When the reaction Ru(CO)3(dmbd·H)* + H2 → Ru(CO)2(dmbd·H)(H2)* + CO on methylated amorphous SiO2 (a model of SiOCH), with 2.8 Si-CH3 and 1.4 OH per nm², carrying the product of O-H* + Ru(dmbd)(CO)3 → O-Ru(CO)3(dmbd·H)* (1.45 nm² cell) is calculated with HSE06-D3(BJ)//r2SCAN+rVV10 (remark: not checked against measurements; one patch of a glass that a learned potential made; the ligand could probably leave far faster unaided; the saddle may be that of another motion; the slab may have a lower form), the energy barrier with respect to the adsorbed state is 1.33 eV and the transition-state energy relative to the separated reactants is 1.24 eV.
When the etch step (*Si)GeCl3 + Cl(g) → *Si• + GeCl4(g) (Cl• breaking the last Ge-Si back bond, from the Ge side) on Si(111), with one H on each top Si atom (1.15 nm² cell) is calculated with HSE06-D3(BJ)//r2SCAN+rVV10 (remark: this method missed its lab check on barriers; its electronic state is in doubt; semilocal DFT tends to lower or remove radicals' barriers; the saddle covers only a later part of the step), the ΔE‡ relative to the initial state is -0.02 eV and the overall activation barrier including product desorption (maximum energy increase from any state to a subsequent one) is 0.51 eV.